Calculated properties

InRhIrTi (I4̄m2); r2SCAN meta-GGA (remark: doubtful); Drude ħω_p (ab-plane component): 1.872 eV